Simulation summary

Compound; Space group; System; Method; Remark; Result
Co8Fe4AlSi3; Pm-3m, #221; (001)-plane biaxial strain: +3%; DFT-LDA; -; "near-Fermi-level density of states (DOS, window half-width ≈ 0.4 eV) 1.035 states/eV per atom; spin polarisation near the Fermi level -58.91 %; max. atomic spin moment m_s 2.653 μB"
Ta2AlWN2; P21/m, #11; -; GGA-PBEsol; -; near-Fermi-level density of states (DOS, window half-width ≈ 0.4 eV) 0.384 states/eV per atom
MnFe15; Pm-3m, #221; -; r2SCAN meta-GGA; -; "near-Fermi-level density of states (DOS, window half-width ≈ 0.4 eV) 0.794 states/eV per atom; spin polarisation near the Fermi level -64.71 %"
TaSn3S3Se5; Pm, #6; -; r2SCAN+rVV10; doubtful: the average over energy may be far from the value at the Fermi level itself, and can even change the other way; near-Fermi-level density of states (DOS, window half-width ≈ 0.4 eV) 0.182 states/eV per atom